[r²SCAN] ScHf2Pt3 (P4/mmm): volume = 18.2 Å³/atom
[PBEsol] Ba3AlO5 (I4/mcm, tetragonal): electronic density of states near the Fermi level (within about 0.4 eV) = 0.792 states/eV per atom, Voigt–Reuss–Hill shear modulus = 37.97 GPa, Young's modulus (Voigt–Reuss–Hill average) = 98.05 GPa, elastic stiffness constant C11 = 117.7 GPa, elastic stiffness constant C12 = 45.81 GPa, elastic stiffness constant C13 = 60.61 GPa
[r²SCAN] Ru5Ge (P2/m, monoclinic) (remark: without LO-TO splitting): highest-frequency Γ mode without LO–TO splitting = 244 cm^-1
[r²SCAN] Cd2Pb2S3Se (Pmm2, orthorhombic): ρ = 5.429 g/cm3, mean distance to the closest neighbouring atom = 2.651 Å, lattice parameter a = 4.344 Å, length of lattice vector b = 4.445 Å, c-axis length = 12.90 Å, mean Pb-site bond distance (CN = 4) = 2.867 Å